First-principles data

RuNiCuAl intermetallic [P4mm, no. 99], uniaxially strained by +2% along [001] | RPBE | density of states within about 0.2 eV of the Fermi level 1.059 states/eV per atom | mean Fermi velocity 2.516 10⁵ m/s | energy relative to the unstrained cell 1.336 meV/atom | uniaxial stress, positive in tension 1.572 GPa
CuZnS<sub>2</sub> (copper zinc sulfide) [P-4m2, no. 115] | DFT-PBEsol | density of states within about 0.2 eV of the Fermi level 0.676 states/eV per atom | mean Fermi velocity 3.251 10⁵ m/s
gamma-titanium monohydride [P4<sub>2</sub>/mmc, no. 131] | DFT (r2SCAN) | density of states within about 0.2 eV of the Fermi level 0.467 states/eV per atom | mean Fermi velocity 2.853 10⁵ m/s
Mo2ReS6 [P3m1], at 2 GPa | DFT-PBE | density of states within about 0.2 eV of the Fermi level 0.415 states/eV per atom
Ru3Ir2Co [C2/m], -1% biaxial strain in the (100) plane | DFT (LDA) | density of states within about 0.2 eV of the Fermi level 1.012 states/eV per atom | largest spin moment on one atom 0.000 μB
Mn<sub>3</sub>Fe<sub>3</sub>Ge<sub>2</sub> (manganese iron germanide) [R-3m, no. 166] | r2SCAN+rVV10 | density of states within about 0.2 eV of the Fermi level 0.629 states/eV per atom | spin polarisation near the Fermi level -11.20 % | largest spin moment on one atom 3.004 μB
CuNiCl4 [Cmmm] | DFT-PBEsol | density of states within about 0.2 eV of the Fermi level 0.590 states/eV per atom | spin polarisation near the Fermi level 66.41 % | largest spin moment on one atom 1.084 μB
monoclinic titanium monoxide | DFT (LDA) (remark: doubtful) | density of states within about 0.2 eV of the Fermi level 0.305 states/eV per atom
WNb<sub>2</sub>C<sub>3</sub> (tungsten niobium carbide) [P-3m1, no. 164], +1% isotropic strain within the (0001) plane | vdW-DF2 | density of states within about 0.2 eV of the Fermi level 0.425 states/eV per atom
Mn<sub>4</sub>C<sub>2</sub>AsCl [P-6m2, no. 187] | DFT-PBEsol | density of states within about 0.2 eV of the Fermi level 0.679 states/eV per atom | spin polarisation near the Fermi level -39.86 % | largest spin moment on one atom 2.117 μB
MoReSe<sub>4</sub> (molybdenum rhenium selenide) [P-6m2, no. 187] | DFT (LDA) | density of states within about 0.2 eV of the Fermi level 0.558 states/eV per atom
PtCuAl<sub>2</sub> intermetallic [P4/mmm, no. 123] | RPBE | density of states within about 0.2 eV of the Fermi level 0.291 states/eV per atom | mean Fermi velocity 7.911 10⁵ m/s